DFT results

Formula & Space group & Case & Functional & Remark & ¹⁷⁷Hf Fermi contact hyperfine interaction [MHz] & ¹⁷⁷Hf anisotropic hyperfine parameter b (A∥ = a + 2b) [MHz] \\
\hline
HfO2 & Pca21 & Ti on Hf's site next to a vacancy of O, charge -2, spin 1, on the O site with 4 Hf at a mean 2.18 Å, about C1 symmetry, nucleus: Hf with 6 O at 2.06 to 2.32 Å, 3.32 Å from the atom with the most spin & PBEsol on HSE06 geometries & hardly checked against measurements for such a metal; the electron may be partly the host's own; the isotropic part lacks core polarization & -5.14 & 0.66 \\
ordered Hf$_{0.5}$Zr$_{0.5}$O$_{2}$ & Pc, no. 7 & $\mathrm{Pt_{Hf}}$ defect, polar orthorhombic phase, Hf and Zr in alternate (001) planes, charge -1, spin 1/2, about C1 symmetry, nucleus: Hf with 7 O at 2.06 to 2.25 Å, 3.57 Å from the atom with the most spin & DD-PBE0 on HSE06 geometries & hardly checked against measurements for such a metal; the isotropic part lacks core polarization & -1.65 & 0.33 \\